{"compound": "diffusion of S along the coincidence interface between Ir(111) and Ti-terminated TiN(111)", "system": "commensurate 16:13 interface supercell, rotated 13.9°, TiN strained 0.8%/0.8%", "method": "PBEsol", "remark": "the same calculation in r2SCAN missed its lab check; an idealized interface", "activation energy for diffusion along [-101] (including any defect formation energy) [eV]": 3.20, "activation energy for diffusion along [1-21] (including any defect formation energy) [eV]": 3.20, "change in diffusion activation energy from bulk to boundary (direction of lowest activation energy) [eV]": 0.19, "activation enthalpy of s·δ·Dgb relative to volume diffusion, lowest-energy direction [eV]": -0.89}
{"compound": "Mo migration along a Σ3 [1-10](112) symmetric tilt boundary of bcc-W", "method": "RPBE", "remark": "the same calculation in r2SCAN missed its lab check", "activation energy for diffusion along [1-10] (including any defect formation energy) [eV]": 4.38, "activation energy for diffusion along [11-1] (including any defect formation energy) [eV]": 4.19, "change in diffusion activation energy from bulk to boundary (direction of lowest activation energy) [eV]": -0.64, "activation enthalpy of s·δ·Dgb relative to volume diffusion, lowest-energy direction [eV]": -0.67}
{"compound": "Hf diffusion along the [1-210] symmetric tilt boundary with a (10-11) boundary plane in hcp Ru", "method": "RPBE", "remark": "the same calculation in r2SCAN missed its lab check", "activation energy for diffusion along [1-210] (including any defect formation energy) [eV]": 3.50, "activation energy for diffusion along [10-1-2] (including any defect formation energy) [eV]": 4.27, "change in diffusion activation energy from bulk to boundary (direction of lowest activation energy) [eV]": -1.01, "activation enthalpy of s·δ·Dgb relative to volume diffusion, lowest-energy direction [eV]": -1.51}
{"compound": "boundary diffusion of Cl along the commensurate (coincidence) Rh(111)/3C-SiC(111) interface, Si termination", "system": "commensurate 4:3 interface supercell, rotated 30°, SiC strained 0.7%/0.7%", "method": "PBEsol", "remark": "the same calculation in r2SCAN missed its lab check; an idealized interface", "activation energy for diffusion along [-101] (including any defect formation energy) [eV]": 2.61, "activation energy for diffusion along [1-21] (including any defect formation energy) [eV]": 2.61}